DFT results

clean Ge(001) 2×1, reaction Si3H8(g) → Si3H7* + H* (dissociative adsorption) at neighbouring atoms of two dimers in one row (bare Ge and bare Ge), periodic surface cell, 2.56 nm²
functional: r2SCAN+rVV10
d_Si-Ge (new bond, final state): 2.39 Å
d_H-Ge (new bond, final state): 1.55 Å